We ran DFT (r2SCAN) on AlAs (F-43m) with Sn replacing 1.56% of the Al atoms (3.4×10²⁰ cm⁻³) (periodically doped with neutral impurities, r2SCAN cell parameters from before doping) (remark: not checked against measurements) and found that its ⟨Δa/a⟩ expected on full cell relaxation is 0.107 %, its dopant lattice expansion coefficient β = (Δa/a)/N is 3.15 Å3 and its computed bandgap variation arising from impurity-induced lattice strain alone is 0.005 eV.
We ran r2SCAN+rVV10 on 2H-WSe2 (P63/mmc) with a substitutional S_Se density of 3.2×10²⁰ cm⁻³ (1% of the Se sublattice) (layered bulk crystal, periodically repeated neutral dopants, lattice parameters fixed at the undoped r2SCAN+rVV10 values) (remark: not checked against measurements) and found that its ⟨Δa/a⟩ expected on full cell relaxation is -0.037 %, its Δc/c upon cell relaxation is -0.026 %, its relative linear expansion perpendicular to c expected on cell optimization is -0.042 %, its dopant lattice expansion coefficient β = (Δa/a)/N is -1.14 Å3 and its computed bandgap variation arising from impurity-induced lattice strain alone is -0.001 eV.
When InSb (F-43m) with Si replacing 6.25% of the Sb atoms (9.0×10²⁰ cm⁻³) (periodic doping with neutral atoms, cell held at the pristine r2SCAN+rVV10 size and shape) is calculated with DFT (r2SCAN) (remark: not checked against measurements), the ⟨Δa/a⟩ expected on full cell relaxation is -0.534 %, the dopant lattice expansion coefficient β = (Δa/a)/N is -5.92 Å3 and the computed bandgap variation arising from impurity-induced lattice strain alone is 0.098 eV.
When 2H-WS2 (P63/mmc) with a substitutional Se_S density of 3.7×10²⁰ cm⁻³ (1% of the S sublattice) (layered bulk crystal, periodically repeated neutral dopants, lattice parameters fixed at the undoped r2SCAN+rVV10 values) is calculated with r2SCAN+rVV10 (remark: not checked against measurements), the ⟨Δa/a⟩ expected on full cell relaxation is 0.056 %, the Δc/c upon cell relaxation is 0.093 %, the relative linear expansion perpendicular to c expected on cell optimization is 0.037 %, the dopant lattice expansion coefficient β = (Δa/a)/N is 1.51 Å3 and the computed bandgap variation arising from impurity-induced lattice strain alone is 0.004 eV.
When InSb (F-43m) with Ge replacing 6.25% of the Sb atoms (9.0×10²⁰ cm⁻³) (periodic doping with neutral atoms, cell held at the pristine r2SCAN+rVV10 size and shape) is calculated with DFT (r2SCAN) (remark: not checked against measurements), the ⟨Δa/a⟩ expected on full cell relaxation is -0.428 %, the dopant lattice expansion coefficient β = (Δa/a)/N is -4.75 Å3 and the computed bandgap variation arising from impurity-induced lattice strain alone is 0.078 eV.